Simulation summary

cluster of 6 Ta atoms on α-cristobalite SiO2(101) with 4.9 surface F per nm²; r2SCAN+rVV10 (remark: this method missed its lab check; reactions weren't searched for, so a lower one may exist); energy of the surface-bond-breaking configuration relative to the lowest-energy intact configuration -2.37 eV